Computed values

1. NbHfTaC3 (space group Imm2), on the lattice of VHfTaC3: r2SCAN resistivity at 300 K 15.4 μΩ cm
2. W$_2$Mo (space group P4/mmm, tetragonal): r2SCAN resistivity at 300 K 5.9 μΩ cm
3. PtRh (space group Pmmn, orthorhombic): r2SCAN resistivity at 300 K 10.4 μΩ cm
4. ZrMo$_2$N$_3$ (space group R32, rhombohedral): PBEsol resistivity at 300 K 48.5 μΩ cm
5. In2AlP3 (space group P-3m1), -1% biaxial strain in the (0001) plane: PBEsol resistivity at 300 K 39.4 μΩ cm
6. MgZnGe (space group F$\bar{4}$3m, cubic): PBEsol (remark: doubtful: two programs disagree under PBEsol) resistivity at 300 K 17.5 μΩ cm
7. SrLaPt$_2$P$_2$ (space group P$\bar{3}$m1, trigonal): PBEsol resistivity at 300 K 20.8 μΩ cm
8. TaAu$_3$ (space group P$\bar{6}$m2, hexagonal): PBEsol resistivity at 300 K 13.3 μΩ cm
9. ScHfZnGa (space group P4mm, tetragonal): r2SCAN resistivity at 300 K 35.1 μΩ cm
10. SrLaAgAl (space group F$\bar{4}$3m, cubic), on the lattice of SrLaAgSn: r2SCAN resistivity at 300 K 54.8 μΩ cm
11. Sc$_2$ZnAl$_3$ (space group P6$_3$/mmc, hexagonal): PBEsol resistivity at 300 K 31.6 μΩ cm
12. Sr2CaAg (space group P4mm): PBEsol resistivity at 300 K 21.3 μΩ cm
13. W$_5$Ti$_3$ (space group Pm, monoclinic): r2SCAN resistivity at 300 K 108.4 μΩ cm
14. HfWGeSi$_3$ (space group P4mm, tetragonal): PBEsol resistivity at 300 K 19.6 μΩ cm
15. MgZr3 (space group Pm-3m): PBEsol resistivity at 300 K 62.4 μΩ cm
16. Ba$_2$IrCu (space group R3m, rhombohedral): PBEsol (remark: doubtful) resistivity at 300 K 22.9 μΩ cm